Calculated properties

formula & case & theory & remark & vacuum level shift relative to the unmodified surface, referenced to the electrostatic potential deep in the slab [eV] \\
\hline
Ge(111), with one Cl on each top Ge atom, after adsorbing 7.2 O per nm² & 1.25 nm² cell & RPBE//r²SCAN+rVV10 & a rebuilt layer, which a real surface needn't reach; r2SCAN+rVV10 missed its lab check on level shifts & 0.13 \\